DFT results

Crystal	Symmetry	Case	Functional	Result
Sr$_{2}$GeSe$_{2}$S$_{2}$	Ama2, #40	absolute temperature 300 K	r²SCAN+rVV10	lattice thermal conductivity 1.1 W m-1 K-1; isotopically pure lattice thermal conductivity 1.1 W m-1 K-1; lattice thermal conductivity κ$_{L}$ for 100 nm grains 0.85 W m-1 K-1; lattice thermal diffusivity 0.76 mm²/s; C$_{V}$ 1.45 MJ/(m³ K); heat-capacity-weighted anharmonic linewidth-to-frequency ratio in percent 2.4
Ag2Ga2TeS3	C2	at 300 K	r²SCAN	lattice thermal conductivity κ$_{L}$ of an individual 100 nm crystallite along the a axis 0.57 W m-1 K-1; b-axis lattice thermal conductivity of a single 100 nm grain 0.51 W m-1 K-1; intragrain lattice thermal conductivity along c for a grain size of 100 nm 0.57 W m-1 K-1
C10H8CoN6O4S2	P-1	-	r²SCAN+rVV10	F$_{vib}$(50 K) 173 meV/atom; F$_{vib}$(100 K) 171 meV/atom; F$_{vib}$(200 K) 165 meV/atom; F$_{vib}$(298 K) 154 meV/atom; F$_{vib}$(600 K) 97 meV/atom; F$_{vib}$(1000 K) -19 meV/atom
delta-ZnAu$_{2}$C$_{4}$N$_{4}$	C2/c, #15	-	r²SCAN	high-frequency dielectric constant ε$_{∞}$ 3.25; lattice contribution to the static dielectric constant 0.86; index of refraction 1.80; birefringence 0.080; normal-incidence reflectivity from ε$_{∞}$ 0.082; electronic part of the polarisability (α$_{el}$) 21.2 Å³ per formula unit
BaLa2PtO5	P4/mbm	-	r²SCAN	highest polar LO phonon frequency 669 cm^-1
ZnSb$_{2}$O$_{3}$Cl$_{2}$	Pnma, #62	-	r²SCAN and r²SCAN+rVV10	high-frequency dielectric constant ε$_{∞}$ 3.98; index of refraction 2.00; birefringence 0.055; normal-incidence reflectivity from ε$_{∞}$ 0.110; electronic part of the polarisability (α$_{el}$) 18.0 Å³ per formula unit; highest polar LO phonon frequency 810 cm^-1
Ca2Zn2As3	C2/m	holes	HSE06+SOC	S (900 K, doping 1e+18 cm⁻³) 348 μV/K; S (900 K, doping 1e+19 cm⁻³) 391 μV/K; S (900 K, doping 1e+20 cm⁻³) 200 μV/K; S (900 K, doping 1e+21 cm⁻³) 47 μV/K
NbCa$_{2}$N$_{3}$	C2/c, #15	electron transport	HSE06+SOC	S (900 K, doping 1e+18 cm⁻³) -630 μV/K; S (900 K, doping 1e+19 cm⁻³) -432 μV/K; S (900 K, doping 1e+20 cm⁻³) -241 μV/K; S (900 K, doping 1e+21 cm⁻³) -88 μV/K